Calculated properties

Crystal & System & Method & Remark & Minimum Ta–Cl bond length [Å] & Largest bonded Ta–Cl distance [Å] & Minimum Ta–O bond distance to the substrate [Å] & Longest Ta–O bond length to the surface [Å] & Height relative to the topmost heavy atom of the surface before adsorption [Å] \\
\hline
bare monoclinic-phase HfO$_{2}$ (001) substrate & Ta atom (in Cl4Ta; bonded to 4 Cl, and to 2 O of the surface) of reacted TaCl5 (split into Cl4Ta (on Hf and O) and Cl (on Hf)), coverage 0.95 per nm² & r2SCAN+rVV10 & the surface is metastable, as it has a lower form; other products may be lower & 2.31 & 2.48 & 1.92 & 2.03 & 1.7 \\